Q: What does r²SCAN give for ScPd2Al (P63/mmc)?
A: The Re εr at 633 nm wavelength is -1.8 and the dielectric loss factor ε″ at 633 nm wavelength is 7.2.